DFT results

We ran rev-vdW-DF2 on Ca₂MnBr₆ (space group R3̄, rhombohedral) and found that its formation energy is -1.86 eV/atom.
We ran HSE06 on Lu₆O₃N₂ (space group C2/m, monoclinic) and found that its formation energy is -2.20 eV/atom.